## gas-phase dissociation SiH(OEt)2⁺ → SiH(OEt) + OEt⁺ (rearranged)
ωB97M-V//ωB97X-D3(BJ) results
remark: not checked against measurements
dissociation energy D_0: 3.34 eV

## Si0.5Ge0.5(100)(2×1) with one F per dimer atom, etch step (*Ge)SiF3 → *GeF + SiF2(g) (SiF2 leaving; once the site has reacted with 2 F2), at a site where one Si atom starts bonded to F at 1.56, F at 1.59, F at 1.59, Ge at 2.36 Å, 1.22 nm² cell
r²SCAN+rVV10 results
remark: one random arrangement of the alloy; other bonds change too
equilibrium length of the newly formed Ge-F bond in the optimized product structure: 1.75 Å

## Ir (space group Fm-3m), substitutional Sc on the Ir site at the 1/2⟨110⟩ 60° dislocation, Burgers vector 1/2⟨110⟩, line along ⟨110⟩, glide plane (111), one defect per 8.1 Å of line
DFT-PBEsol results
shortest bond length of Sc at the dislocation core: 2.65 Å
Löwdin charge on Sc at the dislocation core: 0.22 e
distance from the dislocation core center to the most stable site: 4.2 Å
excess Voronoi volume of its most stable site in the clean dislocation core: 8.2 %

## amorphous In-Ga-Zn oxide (In:Ga:Zn = 3:1:1), O atom (bonded to 3 In and 1 Ga; 2.94 Å from the defect) at an O vacancy holding one H (charge -1; as H on metal; the missing O was bonded to 2 In and 1 Ga; nearest metals Ga at 1.9 Å, In at 2.2 Å, In at 2.5 Å, In at 3.5 Å and In at 3.7 Å)
DFT-r2SCAN results
remark: such values missed their lab check; a learned potential made the glass; it may ionize in a larger cell; metals trap two of the electrons, and in HSE06 such forms are almost never as stable as charge +1
¹⁷O QCC (C_Q): -2.07 MHz
quadrupolar asymmetry parameter η_Q: 0.45

## InGaZnO4 (space group P2/m), vacancy of Zn, Ga and Zn ordered in rows, charge -1, spin 1/2, about Cs symmetry, nucleus: In with 6 O at 2.13 to 2.21 Å, 2.2 Å from the atom with the most spin
DFT-HSE06 results
remark: this charge is never the stable one; the isotropic part lacks core polarization
isotropic part of the ¹¹⁵In hyperfine interaction: -138 MHz
axial hyperfine parameter b for indium-115 (with A∥ = a + 2b): -0.76 MHz

## Si-site Ti at the Σ11 symmetric tilt grain boundary with (113) boundary plane and [1-10] tilt axis in fluorite CoSi2, one solute atom per 0.94 nm²
DFT-r2SCAN results
remark: not checked against measurements; the host has moments that may be an artifact; the fracture surfaces are metastable
Rice-Wang strengthening energy per solute atom (positive = strengthening, negative = embrittling), solute left at its as-cleaved site: 0.20 eV
ΔW_sep per unit area, no solute redistribution after cleavage: 0.03 J/m^2
segregation energy at the free surface without solute redistribution after cleavage, zero at a substitutional site in bulk CoSi2 (negative = segregates): -0.41 eV

## amorphous Ga-Zn oxide (Ga:Zn = 1:1), O atom (bonded to 1 Ga and 3 Zn at 1.84 to 2.12 Å), defect-free, quenched sample 2
HSE06 on r²SCAN geometries results
remark: such values missed their lab check; a learned potential made the glass
¹⁷O QCC (C_Q): -3.93 MHz

## unsupported 8-cation-layer (110) slab cleaved from ferroelectric o-HfO2 (Pca21), polar axis c, with 1 × (O replaced by 2 Cl) on each face per 36 Å² cell
one-shot HSE06 on r²SCAN+rVV10 orbitals and geometries results
remark: not checked against measurements; the k-mesh can miss a band edge
ionization energy averaged over both surfaces: 9.02 eV
E_ea averaged over the two sides: 3.49 eV
theoretical band gap (counting any surface states): 5.53 eV

## F⁺ fragment ion production via e⁻ + ZrHF3 → ZrHF2 + F⁺ + 2e⁻ in the gas phase
CCSD(T)//ωB97X-D3(BJ) results
remark: not checked against measurements
thermochemical threshold E_th(0 K): 24.20 eV

## fcc Ir(111) / D513 Ni2Al3(11-20) junction, listed from the bottom up, matched at 11:2 surface cells, strained by up to 2.6%, each crystal's close-packed rows turned from the last one's by 2°
DFT-r2SCAN results
remark: this method missed its lab check; an idealized interface
W_adh, Ni2Al3 on Ir: 4.29 J/m^2

## amorphous mixed oxide of indium, gallium and zinc in the atomic proportions 10:1:1, In atom (bonded to 5 O; 3.93 Å from the defect) at interstitial H (charge -1; as a hydroxyl; nearest metals Zn at 2.5 Å, In at 2.6 Å, In at 2.6 Å, In at 3.0 Å and In at 3.3 Å)
LAK on r²SCAN geometries results
remark: such values missed their lab check, which had only other elements; a learned potential made the glass; it may ionize in a larger cell; metals trap two of the electrons, and in HSE06 such forms are almost never as stable as charge +1
QCC C_Q for In-115: 144 MHz

## N_O with an additional F near the a-SiO2/a-InGaZnO4 interface, model 2, 1.5 Å into the amorphous InGaZnO4 from interface 1
DFT-r2SCAN results
remark: one site in one model; the glass itself may hold the carrier; includes a wider rearrangement of the stack; an unsure charge correction; the same calculation in HSE06 missed its lab check
E(+3/+2) − E_V, with E_V of amorphous InGaZnO4: 0.03 eV

## the gas-phase reaction Hf(iPr)Cl3 → HfHCl3 + propene
PBE0-D3(BJ) results
remark: not checked against measurements; the saddle lies below the separated products
one-step enthalpy of the transition state relative to the reactants at 298 K: 126.5 kJ mol⁻¹
entropy change from reactants to transition state at 298 K and 1 bar, one step: -14 J/(mol K)

## amorphous Ta2O5 with 4.7 OH/nm², reaction O-H* + Si(nPr)(OMe)3 → O-Si(nPr)(OMe)2* + MeOH (Si(nPr)(OMe)3 = trimethoxy(propyl)silane), 1.27 nm² cell, gas at 10 Pa
transition-state theory on HSE06-D3(BJ)//r²SCAN+rVV10 results
remark: r2SCAN+rVV10 missed its lab check on sticking probabilities; one patch of a glass that a learned potential made; other bonds change too; the saddle may be that of another motion; the slab has a lower form
lg(r_net / s⁻¹) per site, competing pathways excluded, T = 150 °C: -0.5
lg(r_net / s⁻¹) per site, competing pathways excluded, T = 250 °C: 0.1
lg(r_net / s⁻¹) per site, competing pathways excluded, T = 350 °C: -0.6
lg(r_net / s⁻¹) per site, competing pathways excluded, T = 450 °C: -1.1

## wurtzite-structure Al0.67Sc0.33N with 16.7% of its cation sites occupied by La, (0001) film at +3% biaxial strain, one quasi-random Al24Sc16La8N48 cell
DFT-r2SCAN results
remark: not checked against measurements
unit-cell parameter a: 3.526 Å
lattice constant c: 4.993 Å

## outward diffusion of C at the Ru(0001) surface, 1.7 C atoms/nm², from its most stable site 2.15 to 4.3 Å deep to that up to 2.15 Å deep
RPBE + harmonic transition-state theory on rescaled rev-vdW-DF2 geometries and vibrations results
log₁₀(k/s⁻¹) at 200 °C: -7.0
log₁₀(k/s⁻¹) at 300 °C: -3.5
log₁₀(k/s⁻¹) at 400 °C: -1.1